Simulation summary

tetragonal dititanium nitride (Ti2N) (P4_2/mnm), Rh diffusing by the vacancy mechanism, on Ti's site, paired with a vacancy of Ti / PBEsol on r2SCAN geometries (remark: not checked against measurements; activation energies built on it missed their lab check) / migration energy for three-dimensional diffusion: 2.30 eV / E_saddle,max (solute hops) − E_min (solute–vacancy pair): 2.21 eV